{"compound": "an In vacancy near the interface of pseudomorphic In0.5Ga0.5As on InP(001)", "system": "5.1 Å into the In0.5Ga0.5As from interface 1, at a site bonded to 4 As", "method": "HISS", "remark": "one site in one model; a metastable level in HSE06; the same calculation in HSE06 missed its lab check", "transition level above valence band of In0.5Ga0.5As (-1/-2) [eV]": 0.53}
{"compound": "ordinary As-As bond with 2 additional fluorine atoms close to the interface between an Al2O3 overlayer and As-terminated In0.5Ga0.5As(001)", "system": "depth 1.2 Å in In0.5Ga0.5As from interface 2, between its lower As-terminated (001) face and Al2O3", "method": "HISS", "remark": "one site in one model; the passivant doesn't stay bonded at the defect; includes a wider rearrangement of the stack; the same calculation in HSE06 missed its lab check", "transition level above valence band of In0.5Ga0.5As (0/-1) [eV]": 0.15, "transition level above valence band of In0.5Ga0.5As (-1/-2) [eV]": 0.61}
{"compound": "As-vacancy defect near the interface of pseudomorphically strained In0.5Al0.5As on In0.5Ga0.5As(001)", "system": "8.1 Å from interface 2 on the In0.5Al0.5As side, at a site with 2 Al and 2 In nearest neighbours", "method": "TASK", "remark": "one site in one model; one charge is only metastable; includes a wider rearrangement of the stack; the same calculation in HSE06 missed its lab check", "transition level above valence band of In0.5Ga0.5As (-1/-2) [eV]": 1.39}